Simulation summary

compound  symmetry  case  method  remark  result
single Ca atom on free-standing ML 1H-TaS2 with one empty S column  -  at its adsorption site  rev-vdW-DF2  -  QTAIM charge of Ca 1.41 e; Hirshfeld magnetic moment of Ca 0.03 μB; net magnetic moment (spin) 0.86 μB; closest Ca–S distance 2.70 Å; closest Ca–Ta distance 3.20 Å
cubic calcium difluoride  -  oxygen at the fluorine position next to oxygen at the fluorine position (O_F–O_F), in the q = 0 charge state  r2SCAN  -  average net Bader charge of 2 calcium atoms at a distance of 2.1 Å from the defect centre 1.65 e; average net Bader charge of 8 fluorine atoms at a distance of 3.1 Å from the defect centre -0.85 e; average net Bader charge of 2 calcium atoms at a distance of 3.2 Å from the defect centre 1.69 e; average net Bader charge of 2 calcium atoms at a distance of 3.3 Å from the defect centre 1.69 e; average net Bader charge of 2 fluorine atoms at a distance of 3.9 Å from the defect centre -0.85 e
single Ca impurity atom in fluorosilicate glass (FSG) (SiOF) with 7% F  -  charge state q = +2, arithmetic mean over cells  r2SCAN  the glass is a bond-switching model  Bader charge of Ca at the start of migration 1.73 e; M_tot (initial state of migration) 0 μB; dNN(Ca) in the initial state of migration 2.30 Å; lattice strain energy of the amorphous network before the migration jump 1.50 eV
an extra Ca atom in organosilicate glass (SiCOH) with CH2 as a quarter of its bridges  -  charge +2, mean over cells  r2SCAN  the glass is a bond-switching model  Bader atomic charge of Ca at the TS of the hop 1.71 e; total spin moment at the transition state (TS) of the hop 0 μB; dNN(Ca) at the migration transition state 2.27 Å; network deformation energy of the glass in the activated state of the diffusion hop 1.70 eV
Ru  Fm-3m  Ca on Ru's site at the coherent twin boundary on (111)  r2SCAN  -  calcium Bader net charge at the nearest site to the fault plane 1.15 e; nearest-neighbour distance of Ca at the site closest to the fault plane 2.742 Å; Q_Bader(Ca), far from the fault 1.18 e; shortest interatomic distance to Ca at a site far from the fault 2.801 Å; relaxation volume at a bulk-like site far from the fault plane 10.2 Å³
aluminium  Fm-3m, no. 225  substitutional Ca solute on the Al site at a coherent (111) twin boundary  r²SCAN (VASP)  -  calcium Bader net charge at the nearest site to the fault plane 1.1 e; distance from Ca on the site closest to the fault plane to its nearest Al neighbor 2.923 Å; Ca off-site displacement (site nearest the fault plane) 0.00 Å; Q_Bader(Ca), far from the fault 1.1 e; distance from Ca to its nearest Al neighbor in the bulk-like region far from the fault 2.917 Å; off-site shift Δr(Ca) at a site remote from the fault 0.00 Å
aluminium arsenide  F-43m, no. 216  Ca_Al at the (111) intrinsic stacking fault, in the q = -1 charge state  r2SCAN  -  calcium Bader net charge at the nearest site to the fault plane 1.42 e; nearest-neighbour distance of Ca at the site closest to the fault plane 2.753 Å; Q_Bader(Ca), far from the fault 1.41 e; shortest interatomic distance to Ca at a site far from the fault 2.744 Å
copper  Fm-3m, no. 225  Ca substituting for Cu at the unstable stacking fault for 1/2[1-10] slip on (110)  r2SCAN  -  calcium Bader net charge at the nearest site to the fault plane 1.25 e; nearest-neighbour distance of Ca at the site closest to the fault plane 2.527 Å; Q_Bader(Ca), far from the fault 1.20 e; shortest interatomic distance to Ca at a site far from the fault 2.648 Å; relaxation volume at a bulk-like site far from the fault plane 14.2 Å³
GaP  F-43m  Ca on Ga's site at the coherent twin boundary on (111), a rotation twin, charge -1  r²SCAN (VASP)  -  calcium Bader net charge at the nearest site to the fault plane 1.4 e; distance from Ca on the site closest to the fault plane to its nearest P neighbor 2.661 Å; Ca off-site displacement (site nearest the fault plane) 0.06 Å; Q_Bader(Ca), far from the fault 1.4 e; distance from Ca to its nearest P neighbor in the bulk-like region far from the fault 2.659 Å; off-site shift Δr(Ca) at a site remote from the fault 0.04 Å
single Ca atom on freestanding pristine monolayer 1H-MoTe2  -  at its adsorption site  r²SCAN+rVV10  -  QTAIM charge of Ca 1.14 e; Hirshfeld magnetic moment of Ca 0.47 μB; net magnetic moment (spin) 2 μB; closest Ca–Te distance 3.02 Å